{"compound": "trigonal Ge₄Te₃Se", "space_group": "No. 156", "method": "r²SCAN", "volume [Å³ per atom]": 28.6}
{"compound": "delafossite AgNiO₂", "space_group": "No. 166", "method": "GGA-PBEsol", "bulk modulus [GPa]": 171}
{"compound": "tetragonal ZnBeAlPN₄", "space_group": "No. 82", "method": "r²SCAN", "shear modulus [GPa]": 140, "Young's modulus [GPa]": 345}
{"compound": "trigonal Ca₆HgZn₁₄Sb₁₄", "space_group": "No. 147", "system": "no spin", "method": "HSEsol", "volume [Å³ per atom]": 24.8}